First-principles data

crystal & space group & system & theory & remark & result \\
\hline
beta-Ga$_2$O$_3$ & C2/m & tellurium replacing oxygen (Te$_\text{O}$), O site with Ga coordination number 3 and average bond distance 1.91 Å, supercell moment 1 μB for charge +3, 0 μB for charge +2 & DD-r2SCAN & one charge is never the lowest (negative U) & ΔQ (+3/+2) 4.41 amu^½ Å; peak atomic displacement for the +3/+2 charge-state pair 0.34 angstrom \\
dissociation of adsorbed N(CH$_3$)$_3$ into adsorbed CH$_3$N(CH$_2$)CH$_3$ and H on Mo(110) & - & - & optB88-vdW//rev-vdW-DF2 & not checked against measurements & Δ$_r$E for separately adsorbed species -0.63 eV \\
Zn atom dissolved interstitially in amorphous AlN & - & E$_F$ = (E$_{VBM}$ + E$_{CBM}$)/2 & r2SCAN+rVV10 on r2SCAN geometries & not checked against measurements; a learned potential made the glass; no lower charge was tried & q of the most stable charge state 0.00 e \\
gas-phase dissociation PMe2(iPr) → PMe2 + iPr & - & - & ωB97M-V//ωB97X-D3(BJ) & not checked against measurements & BDE(0 K) 2.92 eV \\